Calculated properties

Ag₂S₃ (Fdd2, no. 43), (100) facet, 6.0 Å film
functional: r2SCAN+D4
conduction band minimum below the vacuum level: 4.62 eV

F₆PbZr (Cmme, no. 67), (110) facet, 12.5 Å film
functional: hybrid DFT (HSE06)
conduction band minimum below the vacuum level: 2.76 eV

InScSe₃Zn (P2₁/m, no. 11), (100) facet, 14.6 Å film
functional: sX-LDA
conduction band minimum below the vacuum level: 3.85 eV

BaCuBSe3 (C2/m), (001) surface, 7.1 Å film
functional: DFT-PBEsol
conduction band minimum below the vacuum level: 3.44 eV

HNiOCl (P63mc), (11-20) surface, 5.0 Å film
functional: hybrid DFT (HSE06)
conduction band minimum below the vacuum level: 3.87 eV

CI₂Y₂ (P3̄m1, no. 164), 2D slab, 3 layers
functional: optB88-vdW
conduction band minimum below the vacuum level: 4.87 eV

KS₂Tb (R3̄m, no. 166), (112̄0) facet, 4.0 Å film
functional: DFT-PBEsol
conduction band minimum below the vacuum level: 3.68 eV

BaCaP₂Zn (Cmc2₁, no. 36), (100) facet, 8.3 Å film
functional: HSE12s+SOC
conduction band minimum below the vacuum level: 2.34 eV